Calculated properties

formula, space group, case, functional, remark, result
gaseous InFCl2, -, name: dichlorofluoroindium, CCSD(T)//ωB97X-D3(BJ), not checked against measurements, VIE 12.20 eV; adiabatic ionization energy (AIE) 11.45 eV; vertical electron affinity 1.19 eV; AEA 2.41 eV; anion VDE 3.50 eV
gaseous Pd(acac)2, -, acac: acetylacetonato, ωB97M-V//PBE0-D3(BJ), -, ground-state spin multiplicity (2S+1) 1
Ti in place of one Si atom 3.2 Å below the Si-terminated Mo3Si(110) surface, -, -, RPBE on rescaled rev-vdW-DF2 geometries, the same calculation in rev-vdW-DF2 missed its lab check on pure metals, "E_sub (Ti replacing Si, solid Ti and Si as references) 1.05 eV"
CH3CHCHCCH adsorbed on the Mo (321) facet, -, -, rev-vdW-DF2, -, ZPE change on adsorption -0.03 eV; net charge of the adsorbed species by Bader analysis -1.65 e; adsorption-induced work function change at a coverage of one adsorbate per 1.11 nm² -0.48 eV; maximum harmonic vibrational wavenumber of the adsorbate 3010 1/cm
θ-CuAl2(001) slab with one B atom substituted at the Cu site 1.0 Å below its Al-terminated surface, -, -, BEEF-vdW on rescaled rev-vdW-DF2 geometries, the same calculation in rev-vdW-DF2 missed its lab check on pure metals, "substitutional impurity formation energy (μ_B set by gaseous BH3 minus 3/2 H2, μ_Cu by bulk solid Cu) 0.12 eV; segregation energy ΔE_seg referenced to a like site 3.5 Å beneath the surface (negative values favour this site) -0.44 eV"
surface reaction CHCHCHC(CH)CHC(ads) + O(ads) → CCHCHC(CH)CHC(ads) + OH(ads) on Rh(111), -, -, harmonic transition-state theory on optB88-vdW//rev-vdW-DF2, the same calculation in rev-vdW-DF2 missed its lab check on barriers, "log₁₀(k_1/s⁻¹), forward step, per site with θ = 1 for each adsorbed reactant, T = 200 °C -1.4; log₁₀(k_1/s⁻¹), forward step, per site with θ = 1 for each adsorbed reactant, T = 300 °C 1.2; log₁₀(k_1/s⁻¹), forward step, per site with θ = 1 for each adsorbed reactant, T = 400 °C 3.0; log10 of the backward rate constant in site⁻¹ s⁻¹ at 300 °C and unit coverages 2.3"
α-cristobalite SiO2(101) surface with 4.9 single silanol groups per nm², -, "Hf atom (bonded to 4 F, and to 2 O of the surface) of intact adsorbed HfF4, at a coverage of 0.61/nm²", r2SCAN on r2SCAN+rVV10 geometries, -, Bader charge on Hf in the ground state 2.75 e; atoms-in-molecules (AIM) charge on Hf with the core vacancy present and its charge counted 3.02 e; core-hole-induced increase in the adsorbate's Bader electron count (overestimates CT) 0.19
wurtzite ZnO doped with 50% Mg on the cation sites, -, "stress-free, one Zn24Mg24O48 SQS, homogeneous ferroelectric reversal along the path through the layered-hexagonal nonpolar reference", HSE06 on r2SCAN+rVV10 geometries, -, calculated energy band gap (at the transition state) 3.8 eV
HfZrO4, Pc, "Co on Hf's site, an ordered alloy, in its lowest form at each charge", DFT-HSE06, not checked against measurements, "relaxation volume of the defect with charge -3, electron chemical potential at the VBM 6.3 Å³; relaxation volume for q = -3, E_F at the CBM 1.1 Å³"
"the aqueous cleavage of the Si-N bond of Si(NH2)-NH at a corner of the cage Si4(NH)6, whose other corners bear H (a cluster model of silicon nitride) by OH⁻", -, "3 further explicit waters, etchant at 1 mol/L, associative path", ωB97M-V/SMD//B3LYP-D4, this method missed its lab check; the change with temperature is unreliable; ωB97M-V's Si-N barriers are far below those from measured etch rates, Gibbs free energy barrier at 80 °C (largest rise from the reactants or any preceding minimum) 62.6 kJ mol⁻¹; log10 of the reaction rate per bond in 1/s from the Eyring equation at 80 °C with 1 M etchant 3.6
ZrPdSi, "Pnma, No. 62", "geometry optimized at the r²SCAN level, axis convention b < a < c", PBEsol + Boltzmann transport with a constant relaxation time, the same calculation in r2SCAN missed its lab check on Hall coefficients for a constant mean free path, "weak-field ordinary Hall coefficient at 295 K with the magnetic field along the a axis -187 ×10⁻¹⁰ m³/C; ordinary Hall effect (OHE) coefficient in a weak b-axis magnetic field at 295 K (negative for electrons) 56.4 ×10⁻¹⁰ m³/C; initial slope dρ_H/dB of the ordinary Hall resistivity at 295 K for B ∥ c (negative if electron-like) 13.4 ×10⁻¹⁰ m³/C; ordinary R_H at 295 K (low-field limit, directional average, negative if electron-like) -39.0 ×10⁻¹⁰ m³/C"
polar orthorhombic (Pca21) ZrO2 with Mg on 3.12% of the cation sites and Mo on 3.12% of the cation sites, -, "fully relaxed, one Zr30MgMoO64 special quasirandom structure (SQS), single-domain, x_1 along the long axis and x_3 along P, with P referenced to fluorite", DFT-r2SCAN, not checked against measurements, second-order elastic constant C11 282 GPa; second-order elastic constant C22 360 GPa; second-order elastic constant C33 360 GPa; second-order elastic constant C23 110 GPa; second-order elastic constant C13 71 GPa; second-order elastic constant C12 100 GPa
amorphous In-Ga-Zn-O (In:Ga:Zn = 1:2:1), -, "In atom (bonded to 6 O; 2.91 Å from the defect) at interstitial H (charge +1; as a hydroxyl; nearest metals In at 2.7 Å, Ga at 2.9 Å, In at 2.9 Å, Ga at 3.2 Å and Ga at 3.3 Å)", DFT-r2SCAN, "such values missed their lab check, which had only other elements; a learned potential made the glass; includes a lasting rearrangement of the glass", quadrupole coupling constant C_Q of ¹¹⁵In -150 MHz; EFG asymmetry parameter η 0.59
"dimerized (100) face of Si0.5Ge0.5 (2×1 reconstruction, every dimer atom singly H-terminated)", -, "reaction Ge-H* + aniline → Ge-NHPh* + H2, 1.22 nm² of surface per supercell", optB88-vdW//r2SCAN+rVV10, not checked against measurements; one random arrangement of the alloy, "ΔE, separated reactants → separated products -0.22 eV"
α-silicon nitride, -, "zinc at an interstitial site (Zn_{i}), atoms exchanged with reservoirs of the pure elements", r2SCAN with HSE06 band edges, a lower state may be missing; not checked against measurements, defect formation energy at mid-gap 3.48 eV; most stable charge state with the Fermi level at midgap 1 e
low-density a-InGaZnO4 (ρ = 5.24 g/cm³), -, "O atom (neighbours Ga at 1.84 Å (which has 4 O), Zn at 1.92 Å (4 O), In at 2.33 Å (4 O); 3.23 Å from the defect) at an O vacancy (charge +1; the missing O was bonded to 1 In, 1 Ga and 2 Zn; nearest metals In at 1.9 Å, Zn at 2.3 Å, Zn at 2.4 Å, Ga at 2.7 Å and Zn at 3.6 Å)", DFT-r2SCAN, not checked against measurements; a learned potential made the glass; this form is never the stable one in HSE06, oxygen-17 isotropic hyperfine coupling (HFC) -61.0 MHz; smallest-magnitude principal component of the oxygen-17 hyperfine interaction -48.7 MHz; principal ¹⁷O HFCC (middle in magnitude) -49.0 MHz; largest-magnitude principal component of the oxygen-17 hyperfine interaction -85.3 MHz
GaAs (gallium(III) arsenide), "F-43m, No. 216", "one-dimensional strain normal to (111), laterally clamped", DFT-r2SCAN, past the first instability in r2SCAN, "σ_true (tension, ε = 15%) 12.8 GPa; σ_true (tension, ε = 16.5%) 12.6 GPa; σ_true (tension, ε = 18%) 12.1 GPa"
interstitial H in amorphous Ga-Zn oxide (Ga:Zn = 2:1), -, 168-atom sample no. 4, HISS, a learned potential made the glass; not checked against measurements, "charge transition level ε(+1/-1) below the CBM using the lowest-energy site of each charge state (-1 state restricted to the hydride) -0.03 eV; (+1/-1) charge transition level below the conduction band minimum, between the most stable site of each charge state -0.03 eV"
gas-phase dissociation IrCp(PH3)⁺ → IrCp⁺ + PH3, -, -, ωB97M-V//ωB97X-D3(BJ), not checked against measurements, dissociation energy (T = 0 K) 2.53 eV
gaseous Nb(OMe)3, -, name: trimethoxoniobium, ωB97M-V//ωB97X-D3(BJ), -, contribution of niobium 4d atomic orbitals to the molecular orbital that loses an electron on vertical ionization 66 %; contribution of niobium 5s atomic orbitals to the molecular orbital that loses an electron on vertical ionization 30 %; root-mean-square (RMS) radius of the orbital from which the electron is removed in vertical ionization 1.6 Å
acac adsorbed on Si-terminated MnP-type RhSi(011) (axes b < a < c), -, acac: acetylacetonate, rev-vdW-DF2, -, "d_min(O–Si), adsorbate O to surface Si 1.69 Å; d_min(C–Rh), adsorbate C to surface Rh 2.21 Å; longest intra-adsorbate C-C bond length 1.52 Å; longest C-O bond length in the adsorbate 1.45 Å"
ligand-exchange intermediate for BBr3(g) + AlH3(g) → BHBr2(g) + AlH2Br(g), -, "spin singlet, original and newly formed bonds coexisting", r2SCAN-D4//ωB97X-D3(BJ), not checked against measurements, enthalpy relative to the separated reactants at 298 K -117.0 kJ mol⁻¹
"aqueous conversion of [Co(C5H7O2)(H2O)4]²⁺ (octahedral, quintet, ligand bound by 2 carbonyl O) to [Co(C5H7O2)(H2O)4]²⁺ (octahedral, singlet, ligand bound by 2 carbonyl O)", -, "ligand, in any protonation state: acetylacetonate", ωB97M-V/SMD//B3LYP-D4 with no outer waters, "not checked against measurements; a ligand is largely a radical, so the oxidation state is only formal", "standard Gibbs energy change (ΔG°, 25 °C) 27.2 kJ mol⁻¹"
loss of H⁺ from the neutral complex [SnCl(OH)3(H2O)2] to give [SnCl(OH)4(H2O)]⁻ in water, -, -, r2SCAN-D4/SMD//B3LYP-D4 with no outer waters and a literature proton hydration energy, the same calculation in ωB97M-V/SMD missed its lab check; the method's mean absolute error on like measurements is 4.0 log units, acid ionization constant (pK_a) at 25 °C 4.9
AlHCl(ads) → AlCl(ads) + H(ads) on the Co(0001) surface, -, -, optB88-vdW//rev-vdW-DF2, this method puts whole depositions too far uphill, Δ_rE for separately adsorbed species -0.76 eV
bare platinum(111), -, "reaction MoCl5 → MoCl5* (between the inhibitors) at a full inhibitor layer of trimethoxy(propyl)silane (bound by Si(nPr)(OMe)3 → SiC6H15O3* + ½ H2; 1.8 per nm²), 10 Pa gas pressure, 1.67 nm² cell", transition-state theory on r2SCAN+rVV10, "not checked against measurements; from a constrained structure, not a true saddle; the adsorbed precursor is ionized, so this holds only at about one per cell; the inhibitors move aside, over an unknown barrier; the product can fall back, so it assumes a further step that takes 1 s; the top may be a constrained point on the way into the layer; with estimated vibrations", "log10(net TOF / s⁻¹) at 250 °C, without competing reactions 2.7; log10(net TOF / s⁻¹) at 400 °C, without competing reactions -0.4; log10(net TOF / s⁻¹) at 550 °C, without competing reactions -2.8"
CH3C(C)C(CH)(CH3)O(ads) → CH3C(C)C(C)(CH3)O(ads) + H(ads) on the Ru(0001) surface, -, -, optB88-vdW//rev-vdW-DF2, not checked against measurements, Δ_rE for separately adsorbed species -0.34 eV
the gas-phase ion-pair formation e⁻ + HfCp(OH)3 → HfCp(OH)2⁺ + OH⁻ + e⁻, -, -, r2SCAN-D4//ωB97X-D3(BJ), not checked against measurements, thermodynamic threshold energy at 0 K 9.58 eV
alpha-Al2O3, R-3c, "Fe on Al's site, in its lowest form at each charge", DFT-r2SCAN, the supercell may bias an open shell's anisotropy; not checked against measurements, "rate of change of the formation energy with equibiaxial tensile strain in (001), charge -1, Fermi level at the top of the valence band -265 meV/%; minimum ∂E_form/∂ε over orientations, uniaxial tension along [100] with lateral relaxation, charge state -1, Fermi level at E_v -99 meV/%; upper limit over orientations of the formation energy vs. tensile strain slope, uniaxial stress along [100], charge -1, Fermi energy at the valence band edge -84 meV/%"
polar Pca2₁ phase of HfO2 with 3.12 cat.% Ca and compensating vacancies on 1.56% of O sites, -, "(111) layer biaxially strained by -2%, one Hf31CaO63 quasirandom cell, no configurational averaging", DFT-PBEsol, not checked against measurements, lattice constant a 5.187 Å; b-axis lattice parameter 4.989 Å; unit-cell parameter c 5.031 Å
aqueous half-reaction [CuI(H2O)4]⁺ + e⁻ ⇌ [CuI(H2O)3] + H2O, -, -, PBE0-D3(BJ)/SMD//B3LYP-D4 with 12 explicit outer waters, the method's mean absolute error on like measurements is 0.19 V, standard-state reduction potential referenced to SHE 0.54 V
H2_i molecule in a-In-Ga-Zn-O at an In:Ga:Zn atomic ratio of 1:4:1, -, mean over sites beside voids, HISS + transition-state theory with r2SCAN prefactors, a learned potential made the glass; not checked against measurements, "lg of the lowest-barrier H2 → metal–H + hydroxyl rate in s⁻¹, 0 charge state, 100 °C 0.2; lg of the lowest-barrier H2 → metal–H + hydroxyl rate in s⁻¹, 0 charge state, 250 °C 3.6; lg of the lowest-barrier H2 → metal–H + hydroxyl rate in s⁻¹, 0 charge state, 400 °C 5.4"